Relaxed structures from a DFT study of the etch step CHF3(g) → CHF2 (on 1 Al and 1 O) + F (on 1 Al) (CHF3 breaking its C-F bond) on bare α-Al2O3(1-102)

They can include metastable forms, forms that only their symmetry keeps from distorting, and reference structures, such as a clean host or a free molecule. Many lattices were held, and may come from another functional. Learned potentials proposed many of the starting structures, and made any amorphous part.

A slab (60 Al, 1 C, 3 F, 1 H and 90 O atoms), relaxed in r2SCAN+rVV10 with the first 50 atoms held:
155
Lattice="10.7983 0 0 0.6738 11.2722 0 0 0 25" pbc="T T F"
O 1.942 0.214 6
O 6.597 0.615 6
O 8.556 2.468 6
O 2.412 2.869 6
O 4.371 4.723 6
O 9.026 5.123 6
O 10.985 6.977 6
O 4.841 7.378 6
O 6.8 9.231 6
O 0.657 9.632 6
Al 8.32 0.701 6.405
Al 1.066 1.7 6.405
Al 4.136 2.955 6.405
Al 7.68 3.955 6.405
Al 10.75 5.21 6.405
Al 3.495 6.209 6.405
Al 6.565 7.464 6.405
Al 10.109 8.464 6.405
Al 2.38 9.719 6.405
Al 5.924 10.718 6.405
O 10.227 0.906 6.92
O 4.373 1.151 6.92
O 6.042 3.16 6.92
O 10.987 3.405 6.92
O 1.858 5.415 6.92
O 6.802 5.66 6.92
O 8.472 7.669 6.92
O 2.617 7.914 6.92
O 4.287 9.924 6.92
O 9.231 10.169 6.92
Al 2.884 0.315 7.686
Al 6.163 1.457 7.686
Al 9.498 2.569 7.686
Al 1.979 3.712 7.686
Al 5.314 4.824 7.686
Al 8.592 5.966 7.686
Al 1.129 7.078 7.686
Al 4.408 8.221 7.686
Al 7.743 9.333 7.686
Al 11.021 10.475 7.686
O 7.975 1.323 8.135
O 1.775 1.754 8.135
O 3.791 3.577 8.135
O 8.389 4.008 8.135
O 10.404 5.831 8.135
O 4.204 6.263 8.135
O 6.22 8.086 8.135
O 10.818 8.517 8.135
O 2.035 10.34 8.135
O 6.633 10.772 8.135
O 5.487 1.718 9.401
O 10.099 2.153 9.417
O 1.305 3.976 9.418
O 5.91 4.414 9.401
O 7.916 6.237 9.412
O 1.725 6.658 9.414
O 3.728 8.485 9.416
O 8.337 8.918 9.41
O 10.345 10.744 9.413
O 4.147 11.169 9.412
Al 8.599 0.93 9.804
Al 1.112 2.049 9.808
Al 4.412 3.172 9.788
Al 7.719 4.302 9.802
Al 11.024 5.433 9.805
Al 3.533 6.565 9.804
Al 6.835 7.698 9.805
Al 10.149 8.821 9.804
Al 2.651 9.952 9.81
Al 5.952 11.071 9.802
O 7.097 0.097 10.493
O 1.229 0.345 10.498
O 2.917 2.353 10.509
O 7.85 2.598 10.491
O 9.524 4.603 10.499
O 3.667 4.853 10.505
O 5.335 6.859 10.507
O 10.282 7.109 10.496
O 1.152 9.114 10.497
O 6.086 9.363 10.496
Al 3.034 0.636 11.216
Al 6.368 1.74 11.183
Al 9.662 2.889 11.196
Al 2.166 4.012 11.202
Al 5.46 5.158 11.173
Al 8.777 6.286 11.173
Al 1.287 7.411 11.184
Al 4.585 8.541 11.197
Al 7.894 9.669 11.187
Al 11.204 10.79 11.199
O 5.295 3.221 11.513
O 4.849 0.549 11.575
O 9.445 0.976 11.59
O 0.682 2.792 11.601
O 7.264 5.06 11.572
O 1.096 5.475 11.583
O 3.092 7.3 11.587
O 7.699 7.742 11.568
O 9.703 9.561 11.577
O 3.509 9.987 11.585
O 9.395 5.888 12.837
O 2.372 0.92 12.875
O 6.931 1.408 12.874
O 8.97 3.2 12.85
O 2.836 3.641 12.887
O 4.742 5.391 12.909
O 0.625 7.692 12.859
O 5.205 8.113 12.861
O 7.215 9.967 12.852
O 1.01 10.385 12.862
Al 4.639 3.403 13.161
Al 5.412 0.163 13.335
Al 8.716 1.256 13.326
Al 1.271 2.281 13.332
Al 7.886 4.635 13.278
Al 0.393 5.764 13.287
Al 3.678 6.907 13.317
Al 7.031 8.046 13.288
Al 10.302 9.15 13.301
Al 2.853 10.325 13.345
O 6.325 3.865 14.028
O 0.509 4.055 14.042
O 7.175 6.332 14.021
O 10.537 1.554 14.091
O 4.701 1.833 14.052
O 2.227 6.021 14.104
O 8.816 8.316 14.054
O 2.957 8.544 14.095
O 4.62 10.54 14.078
O 9.555 10.82 14.077
Al 2.312 4.233 14.536
Al 5.615 5.57 14.509
Al 9.672 3.249 14.582
Al 9.053 6.521 14.564
Al 1.315 7.776 14.596
Al 4.867 8.769 14.597
Al 7.922 10.031 14.587
Al 11.439 11.01 14.589
Al 6.541 2.024 14.723
O 6.372 0.23 14.983
Al 3.115 0.949 14.955
O 8.303 2.117 14.991
O 2.174 2.518 15
O 8.796 4.752 14.966
O 10.779 6.582 14.978
O 4.649 6.96 14.985
O 6.597 8.83 14.982
O 11.209 9.238 14.989
O 2.343 11.099 14.994
O 4.162 4.328 15.323
F 5.732 2.94 16.329
F 3.8 0.869 16.497
C 4.457 3.674 16.461
H 3.753 2.906 16.779
F 4.759 4.549 17.43

A slab (60 Al, 1 C, 3 F, 1 H and 90 O atoms), relaxed in r2SCAN+rVV10 with the first 50 atoms held:
155
Lattice="10.7983 0 0 0.6738 11.2722 0 0 0 25" pbc="T T F"
O 1.942 0.214 6
O 6.597 0.615 6
O 8.556 2.468 6
O 2.412 2.869 6
O 4.371 4.723 6
O 9.026 5.123 6
O 10.985 6.977 6
O 4.841 7.378 6
O 6.8 9.231 6
O 0.657 9.632 6
Al 8.32 0.701 6.405
Al 1.066 1.7 6.405
Al 4.136 2.955 6.405
Al 7.68 3.955 6.405
Al 10.75 5.21 6.405
Al 3.495 6.209 6.405
Al 6.565 7.464 6.405
Al 10.109 8.464 6.405
Al 2.38 9.719 6.405
Al 5.924 10.718 6.405
O 10.227 0.906 6.92
O 4.373 1.151 6.92
O 6.042 3.16 6.92
O 10.987 3.405 6.92
O 1.858 5.415 6.92
O 6.802 5.66 6.92
O 8.472 7.669 6.92
O 2.617 7.914 6.92
O 4.287 9.924 6.92
O 9.231 10.169 6.92
Al 2.884 0.315 7.686
Al 6.163 1.457 7.686
Al 9.498 2.569 7.686
Al 1.979 3.712 7.686
Al 5.314 4.824 7.686
Al 8.592 5.966 7.686
Al 1.129 7.078 7.686
Al 4.408 8.221 7.686
Al 7.743 9.333 7.686
Al 11.021 10.475 7.686
O 7.975 1.323 8.135
O 1.775 1.754 8.135
O 3.791 3.577 8.135
O 8.389 4.008 8.135
O 10.404 5.831 8.135
O 4.204 6.263 8.135
O 6.22 8.086 8.135
O 10.818 8.517 8.135
O 2.035 10.34 8.135
O 6.633 10.772 8.135
O 5.487 1.724 9.412
O 10.094 2.151 9.413
O 1.302 3.978 9.412
O 5.909 4.406 9.411
O 7.915 6.232 9.411
O 1.725 6.661 9.411
O 3.731 8.489 9.412
O 8.339 8.915 9.411
O 10.345 10.744 9.412
O 4.153 11.17 9.413
Al 8.592 0.929 9.805
Al 1.107 2.05 9.805
Al 4.409 3.18 9.803
Al 7.719 4.304 9.804
Al 11.021 5.436 9.803
Al 3.535 6.562 9.803
Al 6.837 7.69 9.803
Al 10.149 8.817 9.804
Al 2.654 9.949 9.805
Al 5.963 11.072 9.804
O 7.095 0.096 10.497
O 1.236 0.345 10.501
O 2.911 2.349 10.498
O 7.848 2.598 10.497
O 9.524 4.603 10.496
O 3.663 4.853 10.495
O 5.338 6.858 10.496
O 10.277 7.107 10.494
O 1.155 9.115 10.494
O 6.092 9.362 10.493
Al 3.041 0.642 11.197
Al 6.352 1.765 11.194
Al 9.654 2.894 11.19
Al 2.164 4.019 11.184
Al 5.467 5.15 11.184
Al 8.778 6.274 11.184
Al 1.285 7.407 11.182
Al 4.594 8.533 11.184
Al 7.898 9.659 11.183
Al 11.208 10.787 11.189
O 4.852 0.543 11.58
O 9.454 0.971 11.583
O 0.668 2.795 11.583
O 5.274 3.226 11.575
O 7.276 5.051 11.58
O 1.088 5.479 11.577
O 3.093 7.308 11.577
O 7.701 7.731 11.575
O 9.709 9.561 11.577
O 3.518 9.99 11.582
O 7.227 9.951 12.848
O 2.379 0.936 12.875
O 6.96 1.383 12.869
O 8.981 3.196 12.857
O 2.788 3.624 12.852
O 4.791 5.443 12.858
O 9.395 5.88 12.853
O 0.613 7.704 12.851
O 5.21 8.13 12.853
O 1.03 10.39 12.856
Al 5.454 0.133 13.309
Al 8.764 1.242 13.312
Al 1.27 2.366 13.309
Al 4.601 3.483 13.296
Al 7.87 4.63 13.306
Al 0.404 5.754 13.296
Al 3.691 6.896 13.3
Al 7.024 8.001 13.298
Al 10.307 9.145 13.301
Al 2.845 10.267 13.313
O 10.572 1.548 14.074
O 4.716 1.795 14.064
O 6.375 3.808 14.08
O 0.535 4.048 14.063
O 2.199 6.06 14.06
O 7.148 6.298 14.065
O 8.817 8.306 14.064
O 2.963 8.554 14.071
O 4.632 10.559 14.077
O 9.578 10.806 14.067
Al 2.419 4.264 14.549
Al 3.094 0.98 14.64
Al 6.609 1.993 14.644
Al 9.695 3.247 14.579
Al 5.513 5.507 14.571
Al 9.051 6.503 14.578
Al 1.324 7.762 14.577
Al 4.87 8.759 14.58
Al 7.942 10.001 14.57
Al 0.678 11.013 14.58
O 6.394 0.204 14.972
O 8.349 2.081 14.993
O 2.211 2.497 14.997
O 4.144 4.344 15.006
O 8.817 4.736 14.989
O 10.776 6.59 14.985
O 4.632 6.988 14.988
O 6.594 8.832 14.984
O 11.243 9.244 14.987
O 2.398 11.099 15
H 4.009 3.043 16.509
F 4.049 1.007 16.611
F 5.864 2.278 16.662
C 4.531 2.23 17.019
F 4.489 2.243 18.331

A slab (60 Al, 1 C, 3 F, 1 H and 90 O atoms), relaxed in r2SCAN+rVV10 with the first 50 atoms held:
155
Lattice="10.7983 0 0 0.6738 11.2722 0 0 0 25" pbc="T T F"
O 1.942 0.214 6
O 6.597 0.615 6
O 8.556 2.468 6
O 2.412 2.869 6
O 4.371 4.723 6
O 9.026 5.123 6
O 10.985 6.977 6
O 4.841 7.378 6
O 6.8 9.231 6
O 0.657 9.632 6
Al 8.32 0.701 6.405
Al 1.066 1.7 6.405
Al 4.136 2.955 6.405
Al 7.68 3.955 6.405
Al 10.75 5.21 6.405
Al 3.495 6.209 6.405
Al 6.565 7.464 6.405
Al 10.109 8.464 6.405
Al 2.38 9.719 6.405
Al 5.924 10.718 6.405
O 10.227 0.906 6.92
O 4.373 1.151 6.92
O 6.042 3.16 6.92
O 10.987 3.405 6.92
O 1.858 5.415 6.92
O 6.802 5.66 6.92
O 8.472 7.669 6.92
O 2.617 7.914 6.92
O 4.287 9.924 6.92
O 9.231 10.169 6.92
Al 2.884 0.315 7.686
Al 6.163 1.457 7.686
Al 9.498 2.569 7.686
Al 1.979 3.712 7.686
Al 5.314 4.824 7.686
Al 8.592 5.966 7.686
Al 1.129 7.078 7.686
Al 4.408 8.221 7.686
Al 7.743 9.333 7.686
Al 11.021 10.475 7.686
O 7.975 1.323 8.135
O 1.775 1.754 8.135
O 3.791 3.577 8.135
O 8.389 4.008 8.135
O 10.404 5.831 8.135
O 4.204 6.263 8.135
O 6.22 8.086 8.135
O 10.818 8.517 8.135
O 2.035 10.34 8.135
O 6.633 10.772 8.135
O 5.486 1.725 9.412
O 10.092 2.152 9.412
O 1.303 3.979 9.411
O 5.909 4.405 9.413
O 7.915 6.233 9.412
O 1.725 6.661 9.411
O 3.731 8.488 9.412
O 8.338 8.915 9.411
O 10.344 10.743 9.412
O 4.154 11.17 9.411
Al 8.593 0.93 9.805
Al 1.104 2.054 9.804
Al 4.408 3.183 9.805
Al 7.72 4.306 9.805
Al 11.023 5.435 9.804
Al 3.535 6.56 9.804
Al 6.837 7.69 9.804
Al 10.149 8.815 9.804
Al 2.652 9.945 9.803
Al 5.965 11.071 9.804
O 7.095 0.097 10.495
O 1.235 0.344 10.494
O 2.911 2.351 10.498
O 7.849 2.599 10.499
O 9.524 4.603 10.497
O 3.663 4.853 10.498
O 5.339 6.858 10.496
O 10.277 7.107 10.494
O 1.154 9.114 10.495
O 6.093 9.362 10.495
Al 3.039 0.642 11.183
Al 6.35 1.769 11.188
Al 9.653 2.897 11.194
Al 2.167 4.02 11.193
Al 5.47 5.149 11.189
Al 8.778 6.275 11.186
Al 1.283 7.404 11.185
Al 4.594 8.529 11.185
Al 7.899 9.66 11.184
Al 11.207 10.787 11.185
O 4.849 0.544 11.579
O 9.459 0.972 11.582
O 0.666 2.797 11.576
O 5.269 3.225 11.582
O 7.28 5.05 11.581
O 1.088 5.479 11.577
O 3.094 7.307 11.578
O 7.701 7.734 11.578
O 9.708 9.562 11.578
O 3.516 9.987 11.577
O 2.364 0.939 12.851
O 6.969 1.372 12.857
O 8.992 3.189 12.87
O 2.776 3.627 12.871
O 4.795 5.448 12.857
O 9.397 5.881 12.852
O 0.612 7.705 12.853
O 5.211 8.135 12.854
O 7.228 9.958 12.854
O 1.028 10.388 12.854
Al 5.451 0.127 13.301
Al 8.787 1.253 13.313
Al 1.26 2.39 13.303
Al 4.585 3.497 13.311
Al 7.882 4.627 13.309
Al 0.409 5.741 13.302
Al 3.687 6.887 13.304
Al 7.023 8.003 13.302
Al 10.303 9.143 13.302
Al 2.837 10.25 13.299
O 10.575 1.543 14.082
O 4.717 1.789 14.068
O 6.383 3.8 14.071
O 0.535 4.038 14.054
O 2.197 6.06 14.071
O 7.143 6.303 14.065
O 8.812 8.312 14.069
O 2.962 8.553 14.069
O 4.629 10.563 14.064
O 9.578 10.81 14.071
Al 3.087 0.983 14.558
Al 6.623 1.997 14.579
Al 9.705 3.252 14.633
Al 2.424 4.265 14.622
Al 5.51 5.504 14.579
Al 9.046 6.506 14.574
Al 1.321 7.754 14.577
Al 4.866 8.756 14.578
Al 7.939 10.014 14.579
Al 0.682 11.011 14.576
O 6.386 0.228 14.989
O 8.343 2.082 15
O 2.213 2.464 14.997
O 4.161 4.335 14.995
O 8.806 4.744 14.983
O 10.769 6.589 14.985
O 4.631 6.99 14.99
O 6.589 8.848 14.988
O 11.247 9.244 14.988
O 2.408 11.097 14.993
F 1.562 4.563 16.636
F 10.565 3.28 16.718
H 1.626 2.604 17.105
C 1.003 3.48 17.268
F 0.82 3.819 18.527

A slab (60 Al, 1 C, 3 F, 1 H and 90 O atoms), relaxed in r2SCAN+rVV10 with the first 50 atoms held:
155
Lattice="10.7983 0 0 0.6738 11.2722 0 0 0 25" pbc="T T F"
O 1.942 0.214 6
O 6.597 0.615 6
O 8.556 2.468 6
O 2.412 2.869 6
O 4.371 4.723 6
O 9.026 5.123 6
O 10.985 6.977 6
O 4.841 7.378 6
O 6.8 9.231 6
O 0.657 9.632 6
Al 8.32 0.701 6.405
Al 1.066 1.7 6.405
Al 4.136 2.955 6.405
Al 7.68 3.955 6.405
Al 10.75 5.21 6.405
Al 3.495 6.209 6.405
Al 6.565 7.464 6.405
Al 10.109 8.464 6.405
Al 2.38 9.719 6.405
Al 5.924 10.718 6.405
O 10.227 0.906 6.92
O 4.373 1.151 6.92
O 6.042 3.16 6.92
O 10.987 3.405 6.92
O 1.858 5.415 6.92
O 6.802 5.66 6.92
O 8.472 7.669 6.92
O 2.617 7.914 6.92
O 4.287 9.924 6.92
O 9.231 10.169 6.92
Al 2.884 0.315 7.686
Al 6.163 1.457 7.686
Al 9.498 2.569 7.686
Al 1.979 3.712 7.686
Al 5.314 4.824 7.686
Al 8.592 5.966 7.686
Al 1.129 7.078 7.686
Al 4.408 8.221 7.686
Al 7.743 9.333 7.686
Al 11.021 10.475 7.686
O 7.975 1.323 8.135
O 1.775 1.754 8.135
O 3.791 3.577 8.135
O 8.389 4.008 8.135
O 10.404 5.831 8.135
O 4.204 6.263 8.135
O 6.22 8.086 8.135
O 10.818 8.517 8.135
O 2.035 10.34 8.135
O 6.633 10.772 8.135
O 5.486 1.725 9.411
O 10.095 2.151 9.412
O 1.302 3.978 9.413
O 5.909 4.407 9.411
O 7.915 6.233 9.412
O 1.724 6.66 9.412
O 3.731 8.488 9.412
O 8.338 8.915 9.411
O 10.345 10.743 9.412
O 4.152 11.17 9.412
Al 8.593 0.928 9.804
Al 1.108 2.051 9.805
Al 4.407 3.182 9.804
Al 7.719 4.306 9.804
Al 11.023 5.436 9.804
Al 3.535 6.561 9.804
Al 6.836 7.691 9.804
Al 10.148 8.816 9.803
Al 2.654 9.948 9.805
Al 5.962 11.071 9.803
O 7.095 0.095 10.494
O 1.236 0.345 10.5
O 2.911 2.349 10.499
O 7.849 2.599 10.494
O 9.524 4.604 10.495
O 3.662 4.852 10.497
O 5.338 6.859 10.495
O 10.277 7.107 10.495
O 1.155 9.114 10.494
O 6.092 9.362 10.495
Al 3.039 0.642 11.198
Al 6.35 1.767 11.184
Al 9.656 2.895 11.186
Al 2.164 4.019 11.19
Al 5.468 5.15 11.186
Al 8.779 6.276 11.185
Al 1.284 7.405 11.185
Al 4.593 8.532 11.187
Al 7.896 9.66 11.185
Al 11.209 10.784 11.186
O 4.851 0.543 11.577
O 9.457 0.97 11.578
O 0.668 2.794 11.584
O 5.273 3.226 11.577
O 7.278 5.053 11.578
O 1.088 5.478 11.579
O 3.093 7.308 11.58
O 7.7 7.733 11.578
O 9.707 9.56 11.578
O 3.516 9.99 11.581
O 2.382 0.935 12.878
O 6.97 1.372 12.851
O 8.981 3.196 12.853
O 2.783 3.621 12.859
O 4.796 5.448 12.856
O 9.395 5.881 12.855
O 0.613 7.702 12.854
O 5.21 8.133 12.855
O 7.225 9.957 12.853
O 1.029 10.388 12.853
Al 5.441 0.127 13.302
Al 8.777 1.241 13.302
Al 1.272 2.368 13.314
Al 4.596 3.491 13.303
Al 7.873 4.636 13.303
Al 0.409 5.748 13.304
Al 3.69 6.891 13.305
Al 7.022 8.001 13.304
Al 10.301 9.138 13.3
Al 2.845 10.272 13.313
O 10.567 1.545 14.071
O 4.726 1.793 14.058
O 6.384 3.803 14.069
O 0.532 4.045 14.07
O 2.199 6.056 14.069
O 7.145 6.298 14.07
O 8.811 8.308 14.067
O 2.96 8.557 14.074
O 4.626 10.557 14.071
O 9.574 10.807 14.065
Al 3.114 0.99 14.646
Al 6.619 1.995 14.577
Al 9.692 3.252 14.573
Al 2.435 4.251 14.578
Al 5.507 5.502 14.581
Al 9.05 6.504 14.58
Al 1.324 7.76 14.579
Al 4.866 8.758 14.582
Al 7.935 10.013 14.577
Al 0.671 11.009 14.567
O 6.388 0.227 14.984
O 8.344 2.083 14.987
O 2.192 2.485 15.001
O 4.159 4.333 14.991
O 8.816 4.737 14.988
O 10.774 6.591 14.989
O 4.63 6.99 14.989
O 6.59 8.843 14.989
O 11.239 9.243 14.986
O 2.385 11.106 15.004
F 3.792 0.806 16.556
H 1.869 1.114 17.111
C 2.805 0.79 17.563
F 3.444 10.825 18.023
F 3.241 1.604 18.508
